1. amorphous In-Ga-Zn oxide (In:Ga:Zn = 1:2:1), O atom (bonded to 2 Ga and 1 Zn; to 3 Ga without the defect; 2.60 Å from the defect) at an O vacancy with one H 2.4 Å away (charge -1; as H on metal; the missing O was bonded to 3 Ga; the metals nearest to the vacant site are Ga at 1.4 Å, Zn at 2.0 Å, Ga at 2.3 Å, Zn at 3.0 Å and Ga at 3.2 Å): HSE06 on r2SCAN geometries (remark: such values missed their lab check; a learned potential made the glass; metals trap two of the electrons, and in HSE06 such forms are almost never as stable as charge +1) ¹⁷O quadrupole coupling C_Q (eQV_zz/h) 4.59 MHz
2. non-crystalline Ga-Zn oxide of metal composition Ga:Zn = 2:1, O atom (bonded to 3 Ga; 3.63 Å from the defect) at interstitial H (charge +1; as a hydroxyl; nearest metals Ga at 2.4 Å, Ga at 2.5 Å, Zn at 2.5 Å, Ga at 2.6 Å and Ga at 3.4 Å): r2SCAN (remark: such values missed their lab check; a learned potential made the glass; includes a lasting rearrangement of the glass) ¹⁷O quadrupole coupling C_Q (eQV_zz/h) 5.68 MHz, electric-field-gradient (EFG) asymmetry η 0.12
3. amorphous Ga-Zn oxide (Ga:Zn = 1:5), O atom (bonded to 4 Zn; 2.70 Å from the defect) at interstitial H (charge -1; as H on metal; nearest metals Zn at 1.8 Å, Zn at 1.8 Å, Zn at 2.6 Å, Zn at 2.8 Å and Zn at 2.8 Å): LAK on r2SCAN geometries (remark: such values missed their lab check; a learned potential made the glass; usually not the lowest form at this charge) ¹⁷O quadrupole coupling C_Q (eQV_zz/h) 2.44 MHz
4. non-crystalline In-Ga oxide of metal composition In:Ga = 1:2, O atom (bonded to 2 In and 2 Ga; 3.04 Å from the defect) at an O vacancy holding two H (charge +2; as one H on metal and a hydroxyl; the missing O was bonded to 3 Ga; nearest metals Ga at 1.8 Å, Ga at 2.3 Å, Ga at 2.7 Å, Ga at 3.0 Å and Ga at 3.0 Å): HSE06 on r2SCAN geometries (remark: such values missed their lab check; a learned potential made the glass) ¹⁷O quadrupole coupling C_Q (eQV_zz/h) 3.96 MHz
5. amorphous Ga-Zn oxide (Ga:Zn = 1:2), O atom (bonded to 1 Ga and 2 Zn; 3.09 Å from the defect) at an O vacancy (charge 0; the missing O was bonded to 1 Ga and 3 Zn; nearest metals Ga at 1.4 Å, Zn at 1.6 Å, Zn at 2.2 Å, Zn at 2.3 Å and Zn at 3.2 Å): r2SCAN (remark: such values missed their lab check; a learned potential made the glass) ¹⁷O quadrupole coupling C_Q (eQV_zz/h) 4.92 MHz, electric-field-gradient (EFG) asymmetry η 0.79
6. non-crystalline In-Ga oxide of metal composition In:Ga = 2:1, O atom (bonded to 3 In; 3.15 Å from the defect) at an O vacancy holding two H (charge +2; as one H on metal and a hydroxyl; the missing O was bonded to 1 In and 2 Ga; nearest metals Ga at 2.0 Å, Ga at 2.1 Å, In at 2.4 Å, In at 3.0 Å and Ga at 3.7 Å): HSE06 on r2SCAN geometries (remark: such values missed their lab check; a learned potential made the glass) ¹⁷O quadrupole coupling C_Q (eQV_zz/h) 5.83 MHz
7. amorphous In-Ga-Zn oxide (In:Ga:Zn = 5:1:3), O atom (bonded to 2 In and 1 Ga at 1.87 to 2.14 Å), defect-free, quenched sample 6: HSE06 on r2SCAN geometries (remark: such values missed their lab check; a learned potential made the glass) ¹⁷O quadrupole coupling C_Q (eQV_zz/h) 3.13 MHz
8. non-crystalline In-Ga oxide of metal composition In:Ga = 1:5, O atom (bonded to 4 Ga; 2.47 Å from the defect) at interstitial H (charge -1; as H on metal; nearest metals Ga at 1.7 Å, Ga at 1.8 Å, Ga at 2.7 Å, Ga at 3.2 Å and Ga at 3.2 Å): LAK on r2SCAN geometries (remark: such values missed their lab check; a learned potential made the glass; usually not the lowest form at this charge) ¹⁷O quadrupole coupling C_Q (eQV_zz/h) 2.09 MHz
9. non-crystalline In-Zn oxide of metal composition In:Zn = 2:1, O atom (bonded to 3 In and 1 Zn; 3.06 Å from the defect) at an O vacancy holding two H (charge 0; as two H on metals; the missing O was bonded to 3 In and 1 Zn; nearest metals In at 2.0 Å, In at 2.1 Å, In at 2.4 Å, Zn at 2.7 Å and In at 3.3 Å): HSE06 on r2SCAN geometries (remark: such values missed their lab check; a learned potential made the glass) ¹⁷O quadrupole coupling C_Q (eQV_zz/h) -3.76 MHz
10. amorphous phase of In-Ga-Zn-O with 1:4:1 cation stoichiometry, O atom (bonded to 3 Ga at 1.80 to 2.06 Å), melt-quench model no. 7, without defects: HSE06 on r2SCAN geometries (remark: such values missed their lab check; a learned potential made the glass) ¹⁷O quadrupole coupling C_Q (eQV_zz/h) 5.27 MHz
11. amorphous phase of In-Ga-Zn-O with 1:3:2 cation stoichiometry, O atom (bonded to 3 Ga; 3.14 Å from the defect) at an O vacancy (charge 0; the missing O was bonded to 2 Ga and 1 Zn; nearest metals Ga at 1.7 Å, Ga at 1.7 Å, Zn at 2.8 Å, Ga at 3.2 Å and Ga at 3.3 Å): HSE06 on r2SCAN geometries (remark: such values missed their lab check; a learned potential made the glass) ¹⁷O quadrupole coupling C_Q (eQV_zz/h) 5.19 MHz
12. amorphous phase of In-Ga-Zn-O with 1:3:6 cation stoichiometry, O atom (neighbours Ga at 1.85 Å (which has 4 O), Ga at 1.86 Å (4 O), Zn at 1.95 Å (4 O); 3.64 Å from the defect) at an O vacancy holding two H (charge 0; as two H on metals; the missing O was bonded to 1 Ga and 3 Zn; nearest metals Ga at 1.6 Å, Zn at 2.1 Å, Zn at 2.2 Å, Zn at 2.7 Å and Zn at 3.4 Å): LAK on r2SCAN geometries (remark: such values missed their lab check; a learned potential made the glass) ¹⁷O quadrupole coupling C_Q (eQV_zz/h) 5.54 MHz, electric-field-gradient (EFG) asymmetry η 0.24
13. non-crystalline In-Zn oxide of metal composition In:Zn = 1:2, O atom (bonded to 2 In and 2 Zn; 2.72 Å from the defect) at two interstitial H from a split H2 (charge 0; as one H on metal and a hydroxyl; the metals nearest to either H are Zn at 1.6 Å, Zn at 2.4 Å, Zn at 2.4 Å, Zn at 2.5 Å and In at 2.6 Å): HSE06 on r2SCAN geometries (remark: such values missed their lab check; a learned potential made the glass) ¹⁷O quadrupole coupling C_Q (eQV_zz/h) 2.69 MHz
14. non-crystalline In-Zn oxide of metal composition In:Zn = 5:1, O atom (neighbours Zn at 1.97 Å (which has 4 O), In at 2.12 Å (6 O), In at 2.21 Å (6 O), In at 2.29 Å (3 O); 3.16 Å from the defect) at an O vacancy (charge 0; the missing O was bonded to 3 In; nearest metals In at 1.6 Å, In at 1.9 Å, In at 2.1 Å, In at 3.6 Å and In at 3.6 Å): HSE06 on r2SCAN geometries (remark: such values missed their lab check; a learned potential made the glass; the sign means little, as η is near 1) ¹⁷O quadrupole coupling C_Q (eQV_zz/h) -2.15 MHz, electric-field-gradient (EFG) asymmetry η 0.89
15. non-crystalline Ga-Zn oxide of metal composition Ga:Zn = 5:1, O atom (bonded to 2 Ga and 1 Zn; 3.09 Å from the defect) at interstitial H (charge -1; as a hydroxyl; nearest metals Zn at 2.2 Å, Ga at 2.6 Å, Ga at 2.7 Å, Ga at 2.8 Å and Ga at 2.9 Å): LAK on r2SCAN geometries (remark: such values missed their lab check; a learned potential made the glass; metals trap two of the electrons; includes a lasting rearrangement of the glass) ¹⁷O quadrupole coupling C_Q (eQV_zz/h) 5.45 MHz
16. amorphous In-Zn oxide (In:Zn = 1:5), O atom (of a hydroxyl; neighbours Zn at 1.93 Å (which has 4 O), Zn at 1.97 Å (4 O); H at 0.982 Å; 0.98 Å from the defect) at interstitial H (charge +1; as a hydroxyl; nearest metals Zn at 2.4 Å, Zn at 2.6 Å, Zn at 2.6 Å, Zn at 2.8 Å and Zn at 2.9 Å): LAK on r2SCAN geometries (remark: such values missed their lab check; a learned potential made the glass; includes a lasting rearrangement of the glass; the sign means little, as η is near 1) ¹⁷O quadrupole coupling C_Q (eQV_zz/h) -5.59 MHz, electric-field-gradient (EFG) asymmetry η 1
17. amorphous phase of In-Ga-Zn-O with 10:1:1 cation stoichiometry, O atom (bonded to 4 In; 2.93 Å from the defect) at an O vacancy holding one H (charge +1; as H on metal; the missing O was bonded to 4 In; nearest metals In at 2.1 Å, In at 2.1 Å, In at 2.5 Å, In at 2.9 Å and Zn at 3.7 Å): HSE06 on r2SCAN geometries (remark: such values missed their lab check; a learned potential made the glass) ¹⁷O quadrupole coupling C_Q (eQV_zz/h) 2.56 MHz
18. amorphous phase of In-Ga-Zn-O with 1:1:2 cation stoichiometry, O atom (bonded to 1 In and 3 Zn; 3.28 Å from the defect) at interstitial H (charge +1; as a hydroxyl; nearest metals Zn at 2.3 Å, Zn at 2.4 Å, Ga at 2.8 Å, Zn at 3.1 Å and Ga at 3.2 Å): HSE06 on r2SCAN geometries (remark: such values missed their lab check; a learned potential made the glass) ¹⁷O quadrupole coupling C_Q (eQV_zz/h) -2.71 MHz
19. amorphous phase of In-Ga-Zn-O with 2:1:3 cation stoichiometry, O atom (bonded to 1 In, 1 Ga and 1 Zn at 1.85 to 2.09 Å), melt-quench model no. 4, without defects: HSE06 on r2SCAN geometries (remark: such values missed their lab check; a learned potential made the glass) ¹⁷O quadrupole coupling C_Q (eQV_zz/h) -5.99 MHz
20. low-density a-InGaZnO4 (ρ = 5.53 g/cm³), O atom (bonded to 2 In, 1 Ga and 1 Zn; 3.95 Å from the defect) at an O vacancy with one H 2.5 Å away (charge -1; as H on metal; the missing O was bonded to 4 In; the metals nearest to the vacant site are In at 1.9 Å, In at 2.0 Å, In at 2.5 Å, In at 2.7 Å and Ga at 3.6 Å): HSE06 on r2SCAN geometries (remark: such values missed their lab check; a learned potential made the glass; metals trap two of the electrons, and in HSE06 such forms are almost never as stable as charge +1; includes a lasting rearrangement of the glass; the sign means little, as η is near 1) ¹⁷O quadrupole coupling C_Q (eQV_zz/h) 2.69 MHz
21. non-crystalline In-Zn oxide of metal composition In:Zn = 1:3, O atom (bonded to 2 In and 2 Zn; to 1 In and 2 Zn without the defect; 3.35 Å from the defect) at interstitial H (charge +1; as a hydroxyl; nearest metals Zn at 2.4 Å, Zn at 2.5 Å, In at 2.6 Å, In at 2.9 Å and Zn at 2.9 Å): HSE06 on r2SCAN geometries (remark: such values missed their lab check; a learned potential made the glass; includes a lasting rearrangement of the glass) ¹⁷O quadrupole coupling C_Q (eQV_zz/h) 3.11 MHz
22. amorphous In-Ga-Zn oxide (In:Ga:Zn = 3:2:1), O atom (bonded to 2 In, 1 Ga and 1 Zn; 3.47 Å from the defect) at an O vacancy holding one H (charge -1; as H on metal; the missing O was bonded to 2 In, 1 Ga and 1 Zn; nearest metals Ga at 1.9 Å, Zn at 2.1 Å, In at 2.2 Å, In at 2.4 Å and In at 3.6 Å): HSE06 on r2SCAN geometries (remark: such values missed their lab check; a learned potential made the glass; it may ionize in a larger cell; metals trap two of the electrons, and in HSE06 such forms are almost never as stable as charge +1) ¹⁷O quadrupole coupling C_Q (eQV_zz/h) 2.46 MHz
23. amorphous In-Ga-Zn oxide (In:Ga:Zn = 2:1:2), O atom (bonded to 3 In and 1 Zn; 3.08 Å from the defect) at an O vacancy holding one H (charge +1; as H on metal; the missing O was bonded to 2 In and 1 Ga; nearest metals In at 2.0 Å, Ga at 2.0 Å, In at 2.1 Å, Ga at 3.2 Å and Zn at 3.6 Å): LAK on r2SCAN geometries (remark: such values missed their lab check; a learned potential made the glass; includes a lasting rearrangement of the glass) ¹⁷O quadrupole coupling C_Q (eQV_zz/h) -1.23 MHz
24. amorphous In-Ga oxide (In:Ga = 3:1), O atom (bonded to 2 In and 1 Ga; 3.13 Å from the defect) at interstitial H (charge -1; as H on metal; nearest metals In at 1.7 Å, In at 2.1 Å, In at 2.9 Å, Ga at 3.0 Å and In at 3.6 Å): LAK on r2SCAN geometries (remark: such values missed their lab check; a learned potential made the glass; usually not the lowest form at this charge; includes a lasting rearrangement of the glass) ¹⁷O quadrupole coupling C_Q (eQV_zz/h) 3.28 MHz